Simulation summary

ZrSn2S5Se (Cm) / rVV10 / E_f: -0.8 eV atom⁻¹
InAlN2 (P-4m2) / TASK / calculated smallest valence-to-conduction band gap at the same k-point: 2.111 eV; vs measured: Al0.5In0.5N (alloy, wurtzite, P63mc): optical gap 2.56 eV (film, sputtered on sapphire, degenerate n-type 10^20-10^21 cm-3, Burstein-Moss shifted)
monoclinic Be2Ge2P3Sb (C2, monoclinic) / HSE / me*: 0.33 m₀
rhombohedral CuCN (R3m, rhombohedral) / PET-MAD-S 1.6+D3(BJ) (machine-learned potential) / lowest zone-centre optic mode frequency (negative when imaginary): 187.6 cm^-1
monoclinic Sn4PbGeSi2 (Cm, monoclinic), +3% biaxial strain parallel to (001) / r²SCAN / largest Si–ligand distance in the first coordination shell: 2.739 Å / strain along the (001) plane normal: -2.410 %
LuZrTi2P2 (I4mm) / GGA-PBEsol / electronic DOS in a window of about ±0.2 eV centered on the Fermi energy: 0.721 states/eV per atom
ScFBrI (R3m) / vdW-DF-C09 (remark: doubtful) / me*: 1.09 m₀
HfZr2ScGa4Sb4 (Imm2) / PET-OMAD-S (machine-learned potential) / Hill-averaged shear modulus GH: 29.99 GPa / Hill-averaged Young's modulus: 80.39 GPa / maximum zone-centre phonon frequency ω_max of the modelled cell: 244.2 cm^-1 / energy of mixing ΔE_mix (reference states: HfSc3Ga4Sb4 and HfZr3Ga4Sb4, both in space group I4mm): 20.59 meV/atom / Poisson's ratio νH in the Hill approximation: 0.340 / longitudinal sound velocity vl (polycrystalline): 4.008 km/s
LiTaRuSi (F-43m) / GGA-PBEsol (remark: without LO-TO splitting) / highest-frequency Γ mode without LO–TO splitting: 472 cm^-1
orthorhombic Be2PN3 (Cmc21, orthorhombic), uniaxial strain ε = -0.75% along [001] / GGA-PBEsol / ε(0): 9
tetragonal Ba2CuO2F2 (I4/mmm, tetragonal) / HSE / electronic DOS in a window of about ±0.2 eV centered on the Fermi energy: 0.085 states/eV per atom
monoclinic Ni8AgAu (P2/m, monoclinic) / r²SCAN / cell volume per atom: 12 Å3/atom
orthorhombic Nb2WMo3 (Cmm2, orthorhombic) / vdW-DF3-opt1 / electronic DOS in a window of about ±0.2 eV centered on the Fermi energy: 0.579 states/eV per atom
trigonal ScInGa2N4 (P3m1, trigonal) / GGA-PBEsol / E_f: -0.7 eV atom⁻¹
hexagonal SnSTe (P63mc, hexagonal) / rVV10 / lowest zone-centre optic mode frequency (negative when imaginary): 25.07 cm^-1
tetragonal ZrGeO4 (I-4m2, tetragonal) / AK13 / harmonic average of the effective mass of holes over crystal directions: 4.693 m₀
tetragonal LaTiAu2Ga (I-4m2, tetragonal) / HSE / elastic stiffness c33: 127.4 GPa / elastic stiffness c44: 45.01 GPa / Poisson's ratio νH in the Hill approximation: 0.376 / longitudinal sound velocity vl (polycrystalline): 3.700 km/s / polycrystalline shear wave velocity: 1.647 km/s / Debye temperature from elastic wave velocities: 199.5 K
tetragonal TaCuRhZn (I-4m2, tetragonal) / SevenNet-l3i5 (machine-learned potential) / bulk elastic modulus: 181 GPa
trigonal SrInO6I (P312, trigonal) / r2SCAN+D3(BJ)-ATM / me*: 0.49 m₀
monoclinic W2VS3Se3 (Cm, monoclinic) / SCAN+rVV10 (remark: doubtful: it includes the strain energy of another functional's geometry) / E_f: -0.8 eV atom⁻¹
rhombohedral SiGe (R-3m, rhombohedral) / optPBE-vdW / cell volume per atom: 22 Å3/atom
monoclinic Zn4Hg2Se4TeS (Cm, monoclinic) / optB88-vdW / E_f: -0.5 eV atom⁻¹
monoclinic Mg3CdHg2Te6 (C2/m, monoclinic) / GGA-PBEsol / E_f: -0.4 eV atom⁻¹
VO2(R) / LAK / net magnetic moment μ: 0.3 Bohr magnetons per atom